{"formula": "Ti2CrIn intermetallic", "sg": "P4/mmm, No. 123", "xc": "r²SCAN", "elastic constant (C11) [GPa]": 218, "elastic constant (C12) [GPa]": 63.8, "elastic constant (C13) [GPa]": 92.3, "elastic constant (C33) [GPa]": 168, "elastic constant (C44) [GPa]": 71.7, "elastic constant (C66) [GPa]": 81.0}
{"formula": "BaP", "sg": "C2/m", "xc": "r2SCAN+rVV10", "shear modulus [GPa]": 18.1, "Young's modulus [GPa]": 47.2, "Poisson ratio": 0.30, "density [g/cm³]": 4.58, "hydrostatic bulk modulus [GPa]": 39.2, "universal anisotropy index": 2.5}
{"formula": "potassium indium chloride KIn5Cl6", "sg": "C2/m, No. 12", "xc": "r2SCAN+rVV10", "mean Bader charge (K) [e]": 0.84, "mean Bader charge (In) [e]": 0.75, "mean Bader charge (Cl) [e]": -0.77}
{"formula": "YNi4Cu intermetallic", "sg": "P-6m2, No. 187", "xc": "r²SCAN", "states at the Fermi level [per eV per atom]": 0.80}
{"formula": "Ti7Cl16", "sg": "P21/c", "xc": "r2SCAN+U", "elastic constant (C44) [GPa]": 12.2, "elastic constant (C55) [GPa]": 13.1, "elastic constant (C66) [GPa]": 8.4, "elastic constant (C15) [GPa]": -1.1, "elastic constant (C25) [GPa]": -1.5, "elastic constant (C35) [GPa]": -4.0}
{"formula": "palladium germanide Pd2Ge", "sg": "I4/mmm, No. 139", "xc": "r²SCAN", "states at the Fermi level [per eV per atom]": 0.29}
{"formula": "potassium cerium telluride KCeTe4", "sg": "P4/nbm, No. 125", "xc": "r2SCAN+rVV10", "mean Bader basin volume (K) [Å³]": 22.3, "mean Bader basin volume (Ce) [Å³]": 22.0, "mean Bader basin volume (Te) [Å³]": 41.4}
{"formula": "sodium cerium chromium oxide Na3Ce3CrO8", "sg": "R-3m, No. 166", "xc": "HSE", "computed gap of one spin [eV]": 5.01}